Cu$_2$GaO$_4$Sc (P$\bar{3}$m1), Cd replacing Sc (CdSc), 1 in 4 / DFT (PBE) / substitution energy E$_{sub}$: 7.22 eV
GaInTe$_2$ (R$\bar{3}$m), Pd replacing In (PdIn), 1 in 7 / r2SCAN meta-GGA / substitution energy E$_{sub}$: -0.08 eV